CsTh$_2$(PO$_4$)$_3$ [C2/c, #15], conduction electrons; HSE06 + SOC (remark: The electrons are so heavy that they may hop rather than move in bands, which the calculation assumes); S (300 K, doping 1e+18 cm⁻³) -797 μV K⁻¹; S (300 K, doping 1e+19 cm⁻³) -598 μV K⁻¹; S (300 K, doping 1e+20 cm⁻³) -400 μV K⁻¹; S (300 K, doping 1e+21 cm⁻³) -200 μV K⁻¹
SrInTaO$_5$ (strontium indium tantalum oxide) [C2/c, #15], conduction electrons; HSE06 + SOC; S (300 K, doping 1e+18 cm⁻³) -397 μV K⁻¹; S (300 K, doping 1e+19 cm⁻³) -207 μV K⁻¹; S (300 K, doping 1e+20 cm⁻³) -67 μV K⁻¹
LaRhC$_2$ (lanthanum rhodium carbide) [P4$_1$, #76], conduction electrons; HSE06 + SOC; S (300 K, doping 1e+18 cm⁻³) -82 μV K⁻¹; S (300 K, doping 1e+19 cm⁻³) -329 μV K⁻¹; S (300 K, doping 1e+20 cm⁻³) -168 μV K⁻¹; S (300 K, doping 1e+21 cm⁻³) -52 μV K⁻¹
Si$_2$(CN$_2$)N$_2$ [Aea2, #41], holes; r2SCAN + SOC; S (300 K, doping 1e+18 cm⁻³) 714 μV K⁻¹; S (300 K, doping 1e+19 cm⁻³) 516 μV K⁻¹; S (300 K, doping 1e+20 cm⁻³) 322 μV K⁻¹; S (300 K, doping 1e+21 cm⁻³) 151 μV K⁻¹